Calculated properties

Task: estimate the GGA-PBEsol result for Hf substituting for Zr in C4 Ta3 Zr1 (space group Pmmm) (substitution level 1/4).
Answer: density of states within about 0.4 eV of the Fermi level 0.314 states/eV per atom

Q: What does r²SCAN give for Ni substituting for Pt (site 1 of 4) in V2Pt9Ag (space group P4/mmm) (1 in 18)?
A: The substitution energy is 0.4 eV.

Task: estimate the r²SCAN result for Ag1 Pt4 (space group C2/m).
Answer: lattice constant a 4.799 Å, lattice constant b 2.766 Å, lattice constant c 11.84 Å, density 18.94 g/cm³, mean distance to the nearest neighbour 2.766 Å and mean distance from Ag to its 12 nearest neighbours 2.820 Å

Q: What does r²SCAN give for a neutral Ir vacancy (4-fold site) in Ca2RhIr3Sn4 (space group P-4m2) (30-atom cell)?
A: The density of states within about 0.4 eV of the Fermi level is 0.482 states/eV per atom.

Task: estimate the HSE result for the (11-20) Co1 Ir1 Ni2 Sc4 surface (space group R-3m) (film thickness 6.6 Å).
Answer: work function 3.7 eV

Task: estimate the WC result for a neutral Pd monovacancy in Br6 Cs2 Hg1 Pd1 (space group I4/mmm) (cell size N_atoms = 40).
Answer: net spin moment of the cell 2 μB and largest spin moment on one atom 0.432 μB

Task: estimate the GGA-PBEsol result for a neutral Al antisite on the Ru site (next to 8 Al, 3 Ni and 3 Ru) in Al6 Co1 Ni3 Ru2 (space group P3m1) (cell size N_atoms = 48).
Answer: density of states within about 0.4 eV of the Fermi level 0.445 states/eV per atom

Q: What does PBE0 give for Cs1 Li3 Nb4 S12 (space group Im-3)?
A: The theoretical band gap is 0.9 eV.

Task: estimate the r²SCAN result for the (001) HfGa2-type TiAl2 surface (film thickness 6.0 Å).
Answer: work function 4.3 eV

Q: What does BLYP give for a neutral Ni vacancy in Y5NiPb3 (space group P63/mcm) (36-atom cell, from the pure elements) (remark: doubtful: it includes the strain energy of another functional's geometry)?
A: The defect formation energy is 0.4 eV.

Task: estimate the HSE result for Cr2 Te4 Zn1 (space group Fd-3m).
Answer: density of states within about 0.4 eV of the Fermi level 0.063 states/eV per atom, spin polarisation near the Fermi level 87.22 % and largest spin moment on one atom 3.377 μB

Task: estimate the N12-SX result for a (10-11) slab of Ta1 Ti2 (about 9 Å thick, with zirconium in place of the outermost titanium).
Answer: theoretical band gap 0.0 eV